α-cristobalite SiO2(101) surface with 4.9 single silanols/nm², etch step (*NH)2(*O)SiF + HF(g) + HF(g) → (*NH)2SiF2 + *OH + HF(g) (HF breaking the Si-O back bond, with a second HF as the proton's relay; NH in place of two of the site's O neighbours), periodic slab with a lateral area of 1.63 nm² | HSE06-D3(BJ)//r2SCAN+rVV10 | calculated gap of the thin slab with its surface states (before the step) 6.76 eV | highest occupied level of the slab (before the step, relative to vacuum) -8.11 eV | lowest unoccupied level of the slab (before the step, relative to vacuum) -1.35 eV | calculated gap of the thin slab with its surface states (after the step, with any gaseous product gone) 6.61 eV | highest occupied level of the slab (after the step, with any gaseous product gone, relative to vacuum) -7.92 eV | lowest unoccupied level of the slab (after the step, with any gaseous product gone, relative to vacuum) -1.31 eV